Simulation summary

- thallium indium bromide Tl₄InBr₅ (#87), (100) facet, 10.3 Å thick layer: vdW-DF3-opt1 electron affinity 3.12 eV
- barium tin niobium oxide BaSnNb₂O₈ (#12), (100) facet, 9.0 Å thick layer: DFT (PBEsol) surface energy 1.56 J/m²
- NbRu₂RhAl₂ intermetallic (#99), Ru-site Co (Co_{Ru}) (14-fold site), site fraction 1/8: r2SCAN+rVV10 substitution energy 0.89 eV
- ordered GaP₀.₂₅Sb₀.₇₅ (#215): PBEsol+D3(BJ) volume 25.6 Å³ per atom
- WMoS₂Te₂ (#6), neutral antisite W on the Mo sublattice (W_{Mo}) (site 1 of 2), 24-atom supercell, referenced to the pure elements: r2SCAN+rVV10 formation energy 0.49 eV
- AsS₂ (#4), As-site Ir (Ir_{As}) (site 3 of 4), site fraction 1/8: r2SCAN+rVV10 substitution energy 0.66 eV
- YCuSTe (010) (#14), 3.7 Å thick layer: HSE06 hybrid DFT electron affinity 2.32 eV
- In₆AlAs₆Sb (#160), neutral antisite As on the In sublattice (As_{In}) (site 3 of 6), 42-atom simulation cell: r2SCAN+rVV10 net spin moment of the cell 0.000 μB, largest spin moment on one atom 0.000 μB
- Fe₂Ir₃Zn intermetallic (#123), (110) facet, 3.8 Å thick layer: DFT (PBEsol) density of states within about 0.2 eV of the Fermi level 1.480 states/eV per atom, spin polarisation near the Fermi level 1.75 %, largest spin moment on one atom 2.313 μB
- AlB2-type NbB₂, B-site Al (Al_{B}), x_Al = 12.5%: r2SCAN meta-GGA density of states within about 0.4 eV of the Fermi level 0.331 states/eV per atom
- delta′-Ti₂N, Ti-site W (W_{Ti}), site fraction 1/20: r2SCAN-L (remark: doubtful: it includes the strain energy of another functional's geometry) substitution energy 1.71 eV
- Ca5As3 (P63/mcm), Ta substituting for Ca (14-fold site), 1 in 20: r2SCAN meta-GGA density of states within about 0.4 eV of the Fermi level 0.398 states/eV per atom
- AgCu2GaS4 (Fmm2): PBEsol+DMFT largest lasting moment of a d shell in the paramagnet 0.024 μB, largest instantaneous moment of a d shell 0.456 μB, mass enhancement of the quasiparticles 1.013
- KVS₂O₈ (#148), neutral S vacancy (Vac_{S}), 36-atom supercell, referenced to the pure elements: r2SCAN meta-GGA (remark: doubtful) formation energy 6.17 eV
- hafnium cobalt silicide HfCoSi (#62), (010) facet, 7.6 Å thick layer: r2SCAN+rVV10 work function 4.49 eV
- YGeS (100) (#139), 3.7 Å thick layer: DFT (PBEsol) density of states within about 0.2 eV of the Fermi level 0.730 states/eV per atom
- iron cobalt nickel germanide Fe₂CoNiGe₈ (#71): r2SCAN meta-GGA volume 16.7 Å³ per atom
- SrCaMgAsSb (#36): TPSS theoretical band gap 1.04 eV
- thortveitite-type In₂Si₂O₇, Si-site As (As_{Si}), site fraction 1/8: r2SCAN meta-GGA theoretical widest gap near the Fermi level 3.147 eV, theoretical gap between filled and empty levels 0.000 eV
- Zr₂Ir intermetallic (#140), (101) facet, 6.4 Å thick layer: PET-OMat-S (machine-learned potential) surface energy 1.73 J/m²
- Y₃NiGa₃Sn₂ intermetallic (#157), neutral antisite Ga on the Sn sublattice (Ga_{Sn}), 27-atom supercell, referenced to the pure elements: PET-OMAD-S (machine-learned potential) formation energy 0.03 eV
- Zr₃AlC₂ MAX phase, Zr-site Ta (Ta_{Zr}) (3-fold site), site fraction 1/24: DFT (PBEsol) substitution energy 0.12 eV
- Ba2AuCu (R3m), (11-20) surface, 9.1 Å film: r2SCAN+D4 theoretical band gap 0.00 eV
- calcium lanthanum telluride CaLa₄Te₅ (#139), (100) facet, 9.0 Å thick layer: r2SCAN meta-GGA theoretical band gap 0.00 eV